Simulation summary

HSE gives the tellurium-zinc pair (TeSi–ZnSi) in diamond cubic elemental silicon (charge +1, spin 1/2, about Cs symmetry, nucleus: Si with 4 Si at 2.35 to 2.36 Å, 3.78 Å from the atom with the most spin, mean of 2 alike) (remark: probably depends on the cell's size; the isotropic part lacks core polarization) an eigenvalue of A(²⁹Si) closest to zero of -0.82 MHz, a ²⁹Si A-tensor principal component of second-largest magnitude of -0.87 MHz and a ²⁹Si HF tensor principal value A_ii (largest in magnitude) of -7.98 MHz.
r2SCAN ΔSCF on r2SCAN+rVV10 geometries predicts that an F atom (in CF2; bonded to C; one of 2 alike) of reacted CF2 (inserted into a surface Si-N bond) on non-crystalline Si2N2O with 1.7 NH2, 3.4 OH and 3.4 NH terminations per nm² (at a coverage of 0.85/nm²) (remark: its lab check passed, but had no case like this; one small patch, and a learned potential made the glass; the surface is metastable, as it has a lower form; other products may be lower) has a binding energy E_b of the fluorine 1s level with respect to the vacuum level of the surface without adsorbates (calibrated to one measured line) of 691.16 eV.
r2SCAN molecular dynamics predicts that the recoil ejection of F from the surface of initially bare Al(100), then modified (added F: 0.8 per nm²) (kick along the outward normal to the F atom, which has 2 F-Al bonds to the surface and is outermost, 1.27 nm² cell at 0 K, one trajectory after a recoil of 5.873 eV) (remark: the fragment may still share charge with the slab where its flight was stopped) has a potential energy gain after 7.15 fs of 0.82 eV, a potential energy gain after 15.15 fs of 2.06 eV, a potential energy gain after 22.84 fs of 2.88 eV, a potential energy gain after 33.65 fs of 3.62 eV, a potential energy gain after 46.44 fs of 4.13 eV and a potential energy gain after 58.4 fs of 4.43 eV.
r²SCAN predicts that a Si vacancy with added 4 H near the interface of Si3N4 on Si(001) (3.8 Å on the silicon side of interface no. 1) (remark: one site in one model; one charge is only metastable; the same calculation in HSE06 missed its lab check) has an ε(+2/+1) − E_VBM, Si of -0.18 eV, an ε(+2/0) − E_VBM, Si of -0.45 eV and an ε(+1/0) − E_VBM, Si of -0.72 eV.
RPBE//rev-vdW-DF2 predicts that the elementary step Pt(CH3)2(CO)2* → Pt(CH2)(CH3)(CO)2* + H* on the Pt-precovered (17.7 per nm²) Si-terminated PtSi(011) surface, axes b < a < c (surface cell area 1.58 nm²) (remark: an adsorbed state may be short-lived; it may split as it lands; the surface itself rearranges; only an estimate, as no saddle converged) has a reaction barrier measured from the adsorbed reactant of 0.61 eV.
DD-PBE0 on HSE06 geometries predicts that the aluminum-lanthanum pair (AlHf–LaHf) in monoclinic hafnium dioxide (charge -1, spin 1/2, about C1 symmetry, nucleus: O with 3 Hf at 2.05 to 2.12 Å, 4.76 Å from the atom with the most spin) (remark: this charge is never the stable one) has a ¹⁷O hyperfine coupling (A_xx + A_yy + A_zz)/3 of -4.82 MHz, a ¹⁷O dipolar hyperfine coupling T (A∥ = a_iso + 2T) of -3.34 MHz, a quadrupolar coupling constant χ of oxygen-17 of -0.65 MHz and a Voronoi spin population of the atom of 0.018 electrons.
PBEsol on HSE06 geometries predicts that the boron-chlorine pair (BC–ClC) in 4H-carborundum (4H, charge -1, S = 1/2, hexagonal and quasi-cubic C sites, approx. C1 symmetry) has a net spin magnetization summed over all B sites of 0.00 electrons, a net spin magnetization summed over all C sites of 0.33 electrons, a net spin magnetization summed over all Cl sites of 0.02 electrons and a net spin magnetization summed over all Si sites of 0.65 electrons.
r²SCAN gives an In atom (bonded to 6 O; 3.50 Å from the defect) at an O vacancy holding one H (charge -1; as H on metal; the missing O was bonded to 4 In; nearest metals In at 1.9 Å, In at 2.2 Å, In at 2.4 Å, In at 2.4 Å and In at 3.4 Å) in In2O3 (amorphous) (remark: such values missed their lab check, which had only other elements; a learned potential made the glass; it may ionize in a larger cell; metals trap two of the electrons, and in HSE06 such forms are almost never as stable as charge +1; includes a lasting rearrangement of the glass) a ¹¹⁵In nuclear quadrupole coupling constant (C_Q) of -215 MHz and a quadrupolar asymmetry of 0.09.
HSE gives titanium on the lanthanum site (TiLa) in A-lanthanum(III) oxide (net magnetization 0 μB (q = +1), 1 μB (q = 0)) (remark: the host also self-traps holes; from an extrapolated curve; such barriers missed their lab check, and real ones can be far lower) a Marcus barrier height for hole trapping at the defect with charge 0 of 1.18 eV.
r2SCAN on r2SCAN+rVV10 geometries predicts that a surface Ti atom (bonded to 10 Ti, and to Si of the adsorbate; 0.3 Å below the adsorbate-free surface's top heavy atom) beside the adsorbed product of the step SiH4 → SiH3* + H* on adsorbate-free Ti (0001) facet (at a coverage of 0.84/nm²) (remark: the product may have lower forms) has a Ti Bader charge (ground state) of 0.08 e and a QTAIM charge of Ti in the presence of the core hole, including the hole's charge of -0.59 e.
r²SCAN gives C replacing Si at the N-terminated wurtzite AlN(000-1)/C54 TiSi2(001) coincidence interface (substituting on the most compressed Si site, one solute atom per 0.79 nm², matched at 4:9 surface cells, rotated by 0.1°, AlN strained by 2.5% and 1.9%, with a the shortest axis and c the longest) (remark: not checked against measurements; an idealized interface, with no sites tried inside the AlN; a lower, rearranged form isn't counted) a segregation energy from its most stable form, off the lattice sites beside an empty Si site, in bulk TiSi2 (negative if bound) of -0.78 eV.
RPBE//rev-vdW-DF2 predicts that SiCl2CH3 on (131)-oriented C54 TiSi2 with a mixed Si/Ti terminating layer (crystal axes chosen so that a < b < c) (remark: the same calculation in rev-vdW-DF2 missed its lab check; some starts fell apart, so it may be short-lived) has a formation energy (gas-phase reference states: CH4, SiH4, HCl, H2) of -2.09 eV.
PBE0-D3(BJ) predicts that the gas-phase reaction Ga(SiH3)3 → Ga(SiH3)2 + SiH3 (remark: not checked against measurements) has a ΔS of reaction at T = 298 K and p = 1 bar of 163 J/(mol K).
harmonic transition-state theory on r2SCAN+rVV10//rev-vdW-DF2 gives the reaction SiH2I2* → SiHI2* + H* on Ni-terminated δ-Ni2Si(100) (axes b < a < c) precovered with 22.9 Ni per nm² (1.05 nm² cell) (remark: the same calculation in rev-vdW-DF2 missed its lab check on clean surfaces' barriers; may include the slab's own magnetism; an adsorbed state may be short-lived; the saddle is mainly another motion than the bond's breaking; further bonds break past the saddle) a log10(k_rev/s⁻¹) at 300 °C, per site at unit coverages of -5.0.
r²SCAN predicts that NbC (niobium(IV) carbide) (space group Fm-3m) (tensile loading in the [110] direction, uniaxial stress state) has an energy relative to the unstrained structure at 1% tensile strain of 1.7 meV per atom, an energy relative to the unstrained structure at 2.5% tensile strain of 10.4 meV per atom, an energy relative to the unstrained structure at 5% tensile strain of 39.6 meV per atom and an energy relative to the unstrained structure at 7.5% tensile strain of 83.9 meV per atom.
optB88-vdW//rev-vdW-DF2 gives the dissociation SiH2Cl2* → SiHCl2* + H* on the mixed Ru/Si-terminated RuSi(110) surface (CsCl structure) precovered with 16.5 Ru atoms per nm² (surface cell area 0.97 nm²) (remark: the same calculation in rev-vdW-DF2 missed its lab check on clean surfaces' barriers; the surface itself rearranges; the program warned about an electronic state; an adsorbed state may be short-lived; no saddle was found on the path; further bonds break past the saddle) a maximum energy along the proposed path relative to the separately adsorbed products of 2.04 eV.
r²SCAN gives the P21/c monoclinic phase of HfO2 with Mg dopants at 6.25% of cation sites and charge-neutralizing O vacancies at 3.12% of sites (in-plane lattice fixed to the polar phase's (001) plane at -2% biaxial strain, most stable orientation of this phase, one Hf30Mg2O62 special quasirandom structure) (remark: not checked against measurements) an energy relative to the polar orthorhombic Pca2_1 film of -51.8 meV per formula unit.
r2SCAN ΔSCF on r2SCAN+rVV10 geometries gives an O atom (in C5H7O2; bonded to C, and to Al of the surface; one of 2 alike) of reacted acetylacetone (enol) (split into C5H7O2 (on Al) and H (on O)) on pristine am-Al2O3 surface (at a coverage of 0.90/nm²) (remark: one small patch, and a learned potential made the glass; other products may be lower) a binding energy E_b of the oxygen 1s level with respect to the vacuum level of the surface without adsorbates (calibrated to one measured line) of 538.27 eV, an O 1s core-level shift with respect to the substrate line of 1.40 eV, an initial-state contribution to the O 1s core-level shift relative to the substrate peak of 1.26 eV and a core-hole screening contribution to the O 1s BE shift relative to the substrate signal of 0.14 eV.
r2SCAN+rVV10 predicts that a shorted metal/ZnO/metal structure ((0001)-oriented wurtzite film, Ti(0001) electrodes) (N = 8 cation planes, hexagonal close-packed Ti strained to the film, monodomain) (remark: this method missed its lab check; an electrode reconstructed; an interface reacted; carriers spilled into the film in r2SCAN+rVV10, so barriers and fields reflect a pinned band edge, not the interface; includes any change in the interface's bonding) has an electron barrier change ΔΦ_n upon polarization switching (away from the electrode minus toward it) of -0.69 eV and an effective screening length of the metal–ferroelectric interface of -0.034 Å.
rev-vdW-DF2 predicts that the reaction Ni(CH2CHCH2)Cp(g) + 8 HCOOH(g) → Ni(s) + 16 CO(g) + 13 H2(g) (remark: this method missed its lab check, putting depositions too far uphill) has a reaction energy from total electronic energies of 18.48 eV, a free energy of reaction, ΔG_r, at 200 °C and a partial pressure of 1 bar for each gas of 2.01 eV, a free energy of reaction, ΔG_r, at 300 °C and a partial pressure of 1 bar for each gas of -0.73 eV and a free energy of reaction, ΔG_r, at 400 °C and a partial pressure of 1 bar for each gas of -3.49 eV.
r2SCAN-D4/SMD//B3LYP-D4 gives the aqueous cleavage of the Sc-N bond of ScF2(H2O)-NHSc(OH)2(H2O) (a cluster model of ScN) by HF with H3O⁺ (3 further explicit waters, etchant at 1 mol/L, its parts already together, a path on which the metal first binds the new group) (remark: this method missed its lab check; includes the metal's uptake of water; the metal may hold too few waters; forms with a further bridge, which can be much lower, were left out) a ΔG_RC relative to isolated reactants (T = 25 °C) of -153.4 kJ mol⁻¹, a ΔG‡(TS1) vs. separated reactants (Sc–F formation, 25 °C) of -126.7 kJ mol⁻¹, a free energy at 25 °C of the intermediate with the bond unbroken and a new non-aqua ligand on the metal centre, relative to the isolated reactants of -176.5 kJ mol⁻¹, a free energy of the second transition state (Sc–N bond breaking and hydrogen transfer) with respect to the isolated reactants at 25 °C of -125.9 kJ mol⁻¹ and a ΔG of the product complex vs. separated reactants (25 °C) of -251.8 kJ mol⁻¹.
r2SCAN+rVV10 gives antipolar Pbca ZrO2 co-doped with 6.25% Al on the cation sublattice and 3.12% H on the anion sublattice (unstressed, disorder represented by a single Zr30Al2O62H2 quasirandom cell) (remark: not checked against measurements) a calculated E_gap (counting any defect levels) of 4.17 eV.
HSE06-D3(BJ)//r2SCAN+rVV10 predicts that the reaction SiH2Cl2 → SiH2Cl* + Cl* (dissociative adsorption) on clean monoclinic ZrO2(-111) (1.33 nm² supercell) (remark: not checked against measurements) has an initial-state adsorption energy ΔE_ads (negative if energetically favourable) of -1.74 eV, a reaction energy relative to the separated reactants of -2.47 eV and a ΔE_r (separated reactants → product) at the best site found of -2.78 eV.
DLPNO-CCSD(T)/CBS//B3LYP-D4 plus ωB97M-V/SMD solvation gives the SiH2F-SiH3 + HO2⁻ reaction in water (Si–Si bond oxidation, silicon cluster model) (microsolvated by 3 additional H2O, c(etchant) = 1 mol/L, oxidation in multiple steps) (remark: this method missed its lab check; the change with temperature is unreliable) a log10 of the pseudo-first-order Eyring rate constant per bond in s⁻¹ at 80 °C and 1 mol/L etchant of 8.5.